At the BLYP level, a neutral O vacancy defect (next to 2 Cr and 1 Te) in MnCr₂TeO₈ in #65 (24-atom cell, from the pure elements) (remark: not the ground state; doubtful: it includes the strain energy of another functional's geometry) shows a formation enthalpy of 2.6 eV. According to DFT (PBEsol), a neutral P vacancy defect (site 2 of 2) in zirconium phosphide (ZrP) in #160 (28-atom cell, P-rich) has a formation enthalpy of 3.8 eV. According to r2SCAN+D3(BJ), a neutral Sb vacancy defect in SbP in #2 (36-atom cell, P-rich) (remark: doubtful: the cells may differ in a second way, such as a distortion that only some of them made, so their differences needn't come from the stated change) has a formation enthalpy of 0.7 eV. According to r2SCAN+SOC, a neutral Ir vacancy defect in HfIr₄Al₃ intermetallic in #123 (32-atom cell, from the pure elements) (remark: doubtful: it includes the strain energy of another functional's geometry) has a formation enthalpy of 2.0 eV. According to r2SCAN+SOC, neutral interstitial P in tantalum niobium molybdenum phosphide (TaNbMo₅P₇) in #156 (42-atom cell, from the pure elements) has a formation enthalpy of 4.9 eV. At the MACE-MPA-0 (machine-learned potential) level, a neutral Y vacancy defect (site 3 of 3) in Y₅CS₅ in #2 (33-atom cell, from the pure elements) shows a formation enthalpy of 4.2 eV. At the DFT (PBEsol) level, a neutral C interstitial in magnesium platinum germanide (Mg₃Pt₁₂Ge) in #123 (32-atom cell, from the pure elements) shows a formation enthalpy of 1.5 eV. According to HSE06 hybrid DFT, a neutral Si vacancy (site 1 of 2) in Mg2Si in P-62m (54-atom cell, Mg-rich) (remark: doubtful: it includes the strain energy of another functional's geometry) has a formation enthalpy of 1.2 eV. At the rev-vdW-DF2 level, neutral interstitial Pd in palladium tin selenide (Pd₂SnSe₃) in #147 (36-atom cell, from the pure elements) shows a formation enthalpy of -0.3 eV. At the r2SCAN meta-GGA level, a neutral Ti vacancy defect (next to 8 Rh and 4 Ti) in Ti₅MnRh₆ intermetallic in #10 (24-atom cell, from the pure elements) shows a formation enthalpy of 2.1 eV. According to MACE-MPA-0 (machine-learned potential), a neutral V-on-Ni antisite in V3Pt4Ni in Pmmm (32-atom cell, from the pure elements) has a formation enthalpy of -0.7 eV. At the DFT (PBEsol) level, a neutral Sn vacancy in Ba5Ga2Al3Sn in P-6m2 (44-atom cell, from the pure elements) shows a formation enthalpy of 2.0 eV.